First-principles data

Formula & System & Functional & Remark & Co 2p3/2 binding energy shift relative to the substrate peak [eV] & Initial-state contribution to the Co 2p3/2 core-level shift relative to the substrate peak [eV] & ΔBE_final(Co 2p3/2) vs. substrate peak [eV] \\
\hline
bare (0001)-oriented cobalt surface & surface Co atom (bonded to 9 Co, and to Mo of the adsorbate; 0.1 Å below the adsorbate-free surface's top heavy atom) beside intact adsorbed MoO2Cl2, coverage 1.19 per nm² & r²SCAN ΔSCF on r²SCAN+rVV10 geometries & its lab check passed, but had no case like this; partly dissociated, with a bond stretched by over 18%; at best metastable, as a reacted form is lower; about the mean of a spin-split line & 0.02 & 0.01 & 0.01 \\